DFT results

Calculations on a (11-20)-oriented surface of AlGa2P3 [P3m1] (7.8-Å-thick slab) with DFT-PBE yield an electron affinity of 4.2 eV.

Calculations on a (10-10)-oriented surface of 2H-AlP (10.0-Å-thick slab) with r²SCAN+D3(BJ) yield an electron affinity of 3.7 eV.

Calculations on the (11-20) surface of AlBSb2 [R3m] (4.0 Å film) with WC yield an electron affinity of 4.1 eV.

With DFT (LDA), we obtain for a (001)-oriented surface of As2Pd [Pa-3] (6.0-Å-thick slab) an electron affinity of 5.0 eV.